Computed values

## interfacial Co in the coincidence cell of Cu(111) on Ta-terminated trigonal Ta2N(0001), areal solute density 1/0.72 nm⁻², commensurate 13:9 surface cells, θ = 13.9°, ε(Ta2N) = -1.2%, -1.2%
DFT (r2SCAN) results
remark: not checked against measurements; an idealized interface, with no sites tried inside the Ta2N; the conductor would break within itself first
free-surface segregation energy from a substitutional site in bulk Cu (negative if bound) (solute on the Cu fracture surface): 0.01 eV